DFT results

rev-vdW-DF2 predicts that the band of the Hf-N stretch of N bonded to two C and Hf (mixed with the rock of CH3 bonded to C; the higher in wavenumber of 2 such; one mode per cell) at the reacting site before the step O-H* + (O)2Hf(NEtMe)2* → (O)3Hf(NEtMe)* + HNEtMe (earlier: Hf(NEtMe)4 binds at O-H and loses NEtMe as HNEtMe, then the grafted group loses NEtMe as HNEtMe to another O-H) on amorphous SiO2 with 4.1 OH/nm² (1.5 nm² cell) (remark: one small patch, and a learned potential made the glass) has an average interatomic distance in the bonds that stretch of 1.995 Å.